When Rb$_2$CeAs$_2$O$_6$ (space group P$\bar{3}$m1) is calculated with r²SCAN, the splitting of the top two valence bands is 0.07 eV.

We ran r²SCAN on Ca$_6$Sn$_2$O (space group Fm$\bar{3}$m) and found that its splitting of the top two valence bands is 0.09 eV.

We ran r²SCAN on apatite-type barium bromophosphate and found that its splitting of the top two valence bands is 0.00 eV.

When LaInPo$_2$ (space group Amm2) is calculated with r2SCAN+rVV10, the splitting of the top two valence bands is 1.07 eV.

We ran r²SCAN on SrGa2(SeO3)4 (space group P-1) and found that its splitting of the top two valence bands is 0.02 eV.

When Rb$_3$TeSe (space group P$\bar{6}$) is calculated with r2SCAN+rVV10, the splitting of the top two valence bands is 0.00 eV.

We ran r²SCAN on Sm$_4$GaSbS$_9$ (space group Aea2) and found that its splitting of the top two valence bands is 0.00 eV.

When Rb$_4$NaTl$_3$Br$_8$ (space group R$\bar{3}$m) is calculated with r2SCAN+rVV10, the splitting of the top two valence bands is 0.00 eV.

We ran r2SCAN+rVV10 on KAg2RhCl6 (space group R-3) and found that its splitting of the top two valence bands is 0.00 eV.

We ran r2SCAN+rVV10 on Rb3NaAg2As2 (space group Pm) and found that its splitting of the top two valence bands is 0.14 eV.

We ran r²SCAN on TlPa(BO3)2 (space group C2/c) and found that its splitting of the top two valence bands is 0.03 eV.

When PbTm2Se4 (space group Pnma) is calculated with r2SCAN+rVV10, the splitting of the top two valence bands is 0.06 eV.

We ran r2SCAN+rVV10 on FrGaSeS (space group P$\bar{1}$) and found that its splitting of the top two valence bands is 0.01 eV.

We ran r²SCAN on KNaS (space group Pnma) and found that its splitting of the top two valence bands is 0.00 eV.

We ran r²SCAN on Na4PdU3N8 (space group C2/m) and found that its splitting of the top two valence bands is 0.45 eV.

When KTl$_3$Zn$_2$F$_8$ (space group P$\bar{3}$m1) is calculated with r²SCAN, the splitting of the top two valence bands is 0.16 eV.

When K$_3$VTe$_4$ (space group I$\bar{4}$3m) is calculated with r2SCAN+rVV10, the splitting of the top two valence bands is 0.00 eV.

We ran r²SCAN on LiVOsGe (space group F$\bar{4}$3m) and found that its splitting of the top two valence bands is 0.00 eV.

When AgBS2 (space group R3c) is calculated with r²SCAN, the splitting of the top two valence bands is 0.23 eV.

We ran r²SCAN on LiGaSi2O6 (space group C2/c) and found that its splitting of the top two valence bands is 0.07 eV.

We ran r2SCAN+rVV10 on Ca4SbTe2I (space group I4/mmm) and found that its splitting of the top two valence bands is 0.07 eV.

When Rb$_2$KIrBr$_6$ (space group Fm$\bar{3}$m) is calculated with r2SCAN+rVV10, the splitting of the top two valence bands is 0.00 eV.

When K$_3$PtIn$_3$O$_8$ (space group R$\bar{3}$m) is calculated with r²SCAN, the splitting of the top two valence bands is 0.00 eV.

We ran r2SCAN+rVV10 on Cs$_3$LiCe$_2$Se$_6$ (space group C2/m) and found that its splitting of the top two valence bands is 0.00 eV.

When AgZn$_2$AlO$_4$ (space group I$\bar{4}$2m) is calculated with r²SCAN, the splitting of the top two valence bands is 0.66 eV.

We ran r2SCAN+rVV10 on HgRe$_2$O$_8$ (space group P$\bar{3}$) and found that its splitting of the top two valence bands is 0.01 eV.

When Ac3Ga5SnO14 (space group P321) is calculated with r²SCAN, the splitting of the top two valence bands is 0.00 eV.

We ran r²SCAN on ErSbO$_4$ (space group P2$_1$/c) and found that its splitting of the top two valence bands is 0.00 eV.

We ran r2SCAN+rVV10 on NaSrI$_2$Br (space group P2$_1$/m) and found that its splitting of the top two valence bands is 0.00 eV.

When CsSrSbBr$_6$ (space group P312) is calculated with r2SCAN+rVV10, the splitting of the top two valence bands is 0.80 eV.

We ran r2SCAN+rVV10 on Pb5I2F8 (space group R3m) and found that its splitting of the top two valence bands is 0.00 eV.

We ran r2SCAN+rVV10 on CsSnI$_2$Br perovskite (space group P4/mmm) and found that its splitting of the top two valence bands is 2.26 eV.